First-principles data

According to r2SCAN meta-GGA, the iodine interstitial in NiAl [No. 221] (another low-energy site, I kicks out an Al and takes its site, I next to 8 Ni and 7 Al, one Al moved onto an Ni site, host Ni displaced off lattice sites, 0.19 Å from the nearest ideal Al site) has a d_min(I-Ni) of 2.50 Å, a d_min(I-Al) of 2.85 Å and a distance from I to the nearest Ni vacancy of 2.4 Å.